Calculated properties

crystal & symmetry & system & functional & volume [Å³ per atom] \\
\hline
monoclinic CsKNa$_2$Te$_2$ & P2$_1$/m, monoclinic & - & MACE-MPA-0 (machine-learned potential) & 38.2 \\
trigonal Si$_4$GeSn$_3$ & P3m1, trigonal & biaxially strained by +0.8% in the (0001) plane & r2SCAN meta-GGA & 26.0 \\
BaAlInPo4 & I222 & - & r2SCAN meta-GGA & 39.7 \\
cubic NaCaTlSn & F$\bar{4}$3m, cubic & - & PET-OMat-S (machine-learned potential) & 28.5 \\